HSE06+D3(BJ) gives a near-interface oxygen interstitial in a-HfO2/ML-MoS2 (0.4 Å into the monolayer MoS2 from interface 1, bonded to 3 Hf at charge +1, bonded to 3 Hf at charge -2) (remark: one site in one model; a metastable level; its depth differs with its charge; this method missed its lab check; includes rebonding) a vertical level above valence band of monolayer MoS2 (charge -1 to -2) of 2.24 eV, a relaxation energy after the vertical transition (charge -1 to -2) of 1.56 eV and a mass-weighted displacement ΔQ between the charge states (-1/-2) of 8.6 amu^½ Å.